scandium orthoaluminate (001) (space group C2/m, monoclinic), 12.8 Å thick layer / RPBE / electron affinity χ 1.96 eV
4H-cadmium diiodide, isolated sheet, layer count 1 / r²SCAN+rVV10 / electron affinity χ 3.75 eV
CsRbSnF$_6$ (11$\bar{2}$0) (space group P3m1, trigonal), 12.4 Å thick layer / DFT (PBEsol) / electron affinity χ 2.99 eV
ordered In$_{0.5}$Ga$_{0.5}$Se (space group P$\bar{3}$m1, trigonal), isolated sheet, layer count 1 / HSE06@PBE (remark: doubtful) / electron affinity χ 4.15 eV
RbKCu$_2$O$_4$ (010) (space group Amm2, orthorhombic), 11.7 Å thick layer / DFT (PBEsol) / electron affinity χ 3.43 eV
niobium(III) nitride (110) (space group I4$_1$md, tetragonal), 17.5 Å thick layer / r²SCAN+D3(BJ)-ATM / electron affinity χ 2.46 eV
In$_2$BPSb$_2$ (11$\bar{2}$0) (space group P3m1, trigonal), 4.2 Å thick layer / PBE+D3(BJ) / electron affinity χ 3.83 eV
PbCdSeTe (space group R3m), (11-20) surface, 8.5 Å film / r²SCAN+rVV10 / electron affinity χ 3.84 eV
HfTiO4 (space group P21212), (010) surface, 5.1 Å film / DFT (r2SCAN) / electron affinity χ 3.65 eV
molybdic anhydride-II (space group P2$_1$/m, monoclinic), isolated sheet, 2-layer / DFT-LDA / electron affinity χ 7.09 eV; vs expt.: MoO3 (Pnma): electron affinity 6.4 eV
ordered GaSe$_{0.5}$S$_{0.5}$, isolated sheet / PBE+D4 / electron affinity χ 3.70 eV
BaSeS (010) (space group Cc, monoclinic), 9.8 Å thick layer / DFT (PBE) / electron affinity χ 3.09 eV